First-principles data

Q: What does DFT-PBE give for MnCrP2 in #164 (on the lattice of MnVP2)?
A: The net magnetic moment μ is 0.39 μ_B/atom.

Task: estimate the DFT-PBE result for NiPd in #166.
Answer: DOS within ~0.2 eV of E_F 1.528 states/eV per atom, mean Fermi velocity ⟨v_F⟩ 2.998 10⁵ m/s, near-E_F spin polarization -76.65 % and highest spin magnetic moment among all atomic sites 0.834 μB

Q: What does DFT-PBEsol give for PbCaNb2O6 in #123?
A: The formation energy is -2.44 eV/atom.

Q: What does DFT-PBEsol give for ScCu3Se3 in #148 (at 15 GPa)?
A: The calculated band gap is 0.48 eV.